According to HSE06-D3(BJ)//r2SCAN+rVV10, the etch step (*Si)SiF3 → *SiF + SiF2(g) (SiF2 leaving; once the site has reacted with 2 HF) on Si(100)-(2×1) surface with every surface dimer terminated by one H per atom (simulation cell with a 1.18 nm² cross-section parallel to the surface) (remark: r2SCAN+rVV10 missed its lab check on barriers) has an activation energy of 2.24 eV, a reverse barrier from the adsorbed products of 0.43 eV and an effective barrier including desorption, defined as the largest rise from any state to a later state of 2.25 eV.
At the r2SCAN+rVV10 level, the reaction O-HfCl3* + HCOOH → O-HfCl2(O2CH)* + HCl (co-reactant's ligand exchange; following O-H* + HfCl4 → O-HfCl3* + HCl; the grafted Hf is bonded to one O and one OH of the surface) on α-cristobalite SiO$_2$(101) with single silanols (one OH per surface Si) at 4.9 per nm² (cell cross-section 1.63 nm² parallel to the surface) (remark: this method missed its lab check on barriers; the saddle may be that of another motion) shows an E$_a$ from the adsorbed state of 0.97 eV, an apparent barrier referenced to separated reactants of -0.14 eV, a reverse barrier from the adsorbed products of 0.04 eV and an energetic span of the reaction path, desorption included (largest rise from any state to a later one) of 1.17 eV.
According to r2SCAN+rVV10, the etch step *OH + *OH → *O + H2O(g) (H2O forming from OH and a neighbouring OH; once the site has reacted with 2 HBr) on bare α-Al2O3(0001) (1.37 nm² cell) (remark: not checked against measurements; the initial surface may have a lower form) has an activation energy of 1.54 eV and an overall reaction barrier, taken as the greatest climb from any state to a later one on the energy profile including desorption of 2.92 eV.
According to HSE06-D3(BJ)//r2SCAN+rVV10 with a CCSD(T) cluster correction, the reaction GeH4(g) → GeH3* + H* (dissociative adsorption) at two bonded surface atoms (bare Ge and bare Ge) on Si(110) surface with its remaining dangling bonds terminated by H (cell cross-section 1.25 nm² parallel to the surface) (remark: r2SCAN+rVV10 missed its lab check on barriers) has an E$_a$ from the adsorbed state of 0.88 eV, an apparent barrier referenced to separated reactants of 0.54 eV, a reverse barrier height E$_b$,rev of 2.53 eV and an overall activation energy, largest rise from any state to a later one of 0.88 eV.